Simulation summary

At the RPA@r2SCAN level, HgS [P63/mmc] shows an E − E(P3221) of 263.1 meV per atom.